Relaxed structures from a DFT study of the reaction O-AlMeCl* + H → O-AlMe* + HCl (ligand's removal by a hydrogen atom; following O-H* + AlMe2Cl → O-AlMeCl* + CH4; the grafted Al is bonded to one O and one OH of the surface) on α-cristobalite SiO2(101) with 4.9 single silanols per nm²

They can include metastable forms, forms that only their symmetry keeps from distorting, and reference structures, such as a clean host or a free molecule. Many lattices were held, and may come from another functional. Learned potentials proposed many of the starting structures, and made any amorphous part.

A slab (1 Al, 1 C, 18 H, 64 O and 32 Si atoms, net moment 1 μB), relaxed in r2SCAN+rVV10 with the first 40 atoms held:
116
Lattice="12.8567 0 0 -2.0524 12.6918 0 0 0 22.5" pbc="T T F"
H 7.08 2.814 6
H 3.353 5.987 6
H -0.375 9.16 6
H 8.755 12.333 6
H 1.73 0.184 6.474
H 10.859 3.357 6.474
H 7.132 6.53 6.474
H 3.405 9.703 6.474
O 5.86 1.102 7.332
O 2.133 4.275 7.332
O 11.262 7.448 7.332
O 7.535 10.621 7.332
Si 6.589 2.542 7.355
Si 2.862 5.715 7.355
Si -0.866 8.888 7.355
Si 8.264 12.061 7.355
Si 2.254 0.295 7.843
O 9.267 0.518 7.774
Si 11.383 3.467 7.843
O 5.539 3.691 7.774
Si 7.656 6.64 7.843
O 1.812 6.864 7.774
Si 3.929 9.813 7.843
O 10.941 10.037 7.774
O 0 2.816 7.898
O 9.129 5.989 7.898
O 5.402 9.162 7.898
O 1.675 12.335 7.898
Si 5.232 0.017 8.345
O 2.383 1.84 8.29
Si 1.505 3.19 8.345
O 11.512 5.013 8.29
Si 10.634 6.363 8.345
O 7.785 8.186 8.29
Si 6.907 9.536 8.345
O 4.058 11.358 8.29
O 7.806 2.577 8.414
O 4.078 5.75 8.414
O 0.351 8.923 8.414
O 9.481 12.096 8.414
Si 9.106 1.719 8.854
O 10.408 2.675 8.867
Si 5.379 4.894 8.854
O 6.681 5.85 8.864
Si 1.65 8.063 8.852
O 2.953 9.021 8.865
Si 10.782 11.237 8.856
O -0.775 12.197 8.864
O 5.218 0.677 9.817
O 1.523 3.83 9.825
O 10.655 7.007 9.822
O 6.926 10.189 9.821
O 1.457 7.457 10.335
O 8.918 1.146 10.36
O 5.198 4.334 10.359
O 10.604 10.653 10.353
O 9.2 5.346 11.24
O 5.461 8.521 11.217
Si 4.531 0.452 11.258
O 0.06 2.182 11.253
Si 0.844 3.601 11.267
Si 9.98 6.767 11.262
Si 6.259 9.927 11.259
O 1.71 11.726 11.259
O 3.549 1.673 11.627
O -0.176 4.814 11.583
O 8.957 7.975 11.587
O 5.227 11.129 11.608
Si 9.402 1.362 11.894
Si 5.665 4.557 11.896
Si 1.929 7.703 11.866
Si 11.083 10.865 11.891
O 3.402 7.087 12.123
O 10.866 0.755 12.159
O 7.133 3.942 12.157
O 2.063 9.272 12.183
O -0.309 10.257 12.158
O -1.671 12.437 12.247
O 5.747 0.491 12.342
O 9.495 2.924 12.277
O 5.791 6.125 12.274
Si 12.421 1.127 12.389
O 1.994 3.64 12.403
Si 8.682 4.316 12.388
O 11.136 6.799 12.393
Si 4.939 7.492 12.366
O 7.412 9.96 12.391
Si 1.245 10.654 12.41
Si -0.395 5.935 12.738
Si 8.74 9.095 12.741
Si 4.995 12.311 12.672
O 8.342 0.555 12.838
Si 3.325 2.8 12.782
O 4.604 3.79 12.841
O 0.877 6.929 12.825
O 10.009 10.09 12.829
O 8.926 5.004 13.845
O 5.156 8.222 13.813
O 1.589 11.255 13.839
O -0.197 1.793 13.855
O 4.543 11.584 14.12
H 0.708 1.741 14.198
O 2.978 2.139 14.219
H 9.836 4.964 14.175
O -0.753 5.214 14.154
H 6.049 8.142 14.181
O 8.383 8.372 14.156
H 8.767 7.504 14.325
H 4.924 10.71 14.31
H -0.311 4.382 14.361
H 3.629 1.529 14.633
Al 2.74 11.823 15.014
H 3.266 9.634 16.208
C 3.042 10.654 16.549
H 2.148 10.591 17.177
H 3.865 10.986 17.189

A slab (1 Al, 1 C, 18 H, 64 O and 32 Si atoms, net moment 1 μB), relaxed in r2SCAN+rVV10 with the first 40 atoms held:
116
Lattice="12.8567 0 0 -2.0524 12.6918 0 0 0 22.5" pbc="T T F"
H 7.08 2.814 6
H 3.353 5.987 6
H -0.375 9.16 6
H 8.755 12.333 6
H 1.73 0.184 6.474
H 10.859 3.357 6.474
H 7.132 6.53 6.474
H 3.405 9.703 6.474
O 5.86 1.102 7.332
O 2.133 4.275 7.332
O 11.262 7.448 7.332
O 7.535 10.621 7.332
Si 6.589 2.542 7.355
Si 2.862 5.715 7.355
Si -0.866 8.888 7.355
Si 8.264 12.061 7.355
Si 2.254 0.294 7.843
O 9.266 0.518 7.774
Si 11.383 3.467 7.843
O 5.539 3.691 7.774
Si 7.656 6.64 7.843
O 1.812 6.864 7.774
Si 3.929 9.813 7.843
O 10.942 10.037 7.774
O 0 2.816 7.898
O 9.129 5.989 7.898
O 5.402 9.162 7.898
O 1.675 12.335 7.898
Si 5.232 0.017 8.345
O 2.383 1.84 8.29
Si 1.505 3.19 8.345
O 11.512 5.013 8.29
Si 10.634 6.363 8.345
O 7.785 8.186 8.29
Si 6.907 9.536 8.345
O 4.058 11.358 8.29
O 7.806 2.577 8.414
O 4.078 5.75 8.414
O 0.351 8.923 8.414
O 9.48 12.096 8.414
Si 9.107 1.719 8.854
O 10.408 2.675 8.868
Si 5.379 4.894 8.854
O 6.681 5.85 8.865
Si 1.651 8.063 8.852
O 2.953 9.021 8.865
Si 10.783 11.237 8.856
O -0.775 12.197 8.865
O 5.218 0.679 9.815
O 1.524 3.835 9.823
O 10.652 7.009 9.822
O 6.916 10.192 9.822
O 1.463 7.461 10.338
O 8.924 1.143 10.359
O 5.2 4.33 10.358
O 10.609 10.656 10.354
O 5.454 8.538 11.237
Si 4.531 0.468 11.257
O 0.054 2.201 11.257
Si 0.844 3.617 11.266
O 9.186 5.368 11.251
Si 9.977 6.783 11.265
Si 6.255 9.941 11.266
O 1.71 11.743 11.275
O 3.548 1.691 11.617
O -0.171 4.836 11.579
O 8.964 8 11.589
O 5.229 11.147 11.625
Si 9.409 1.375 11.89
Si 5.666 4.56 11.895
Si 1.932 7.714 11.87
Si 11.089 10.88 11.891
O 3.401 7.096 12.139
O 10.871 0.764 12.168
O 7.132 3.943 12.163
O 2.065 9.284 12.18
O -0.306 10.269 12.17
O -1.661 12.454 12.234
O 5.749 0.517 12.339
O 9.504 2.94 12.256
O 5.793 6.129 12.26
Si 12.426 1.139 12.391
O 1.993 3.656 12.403
Si 8.68 4.323 12.391
O 11.133 6.811 12.396
Si 4.94 7.494 12.378
O 7.413 9.979 12.393
Si 1.249 10.664 12.42
Si -0.395 5.95 12.737
Si 8.743 9.119 12.743
Si 4.998 12.34 12.676
O 8.346 0.581 12.842
Si 3.323 2.811 12.778
O 4.603 3.8 12.844
O 0.874 6.948 12.83
O 10.012 10.115 12.833
O 5.167 8.197 13.834
O -0.184 1.794 13.86
O 8.927 4.989 13.856
O 1.595 11.252 13.855
O 4.536 11.648 14.139
H 0.726 1.751 14.192
O 2.973 2.138 14.209
H 9.84 4.955 14.178
O -0.75 5.226 14.153
H 6.066 8.129 14.186
O 8.381 8.404 14.161
H -0.296 4.402 14.365
H 8.814 7.568 14.369
H 4.95 10.804 14.384
H 3.628 1.519 14.613
Al 2.725 11.9 15.007
H 3.342 9.816 16.339
C 3.044 10.837 16.614
H 2.138 10.752 17.22
H 3.826 11.256 17.255
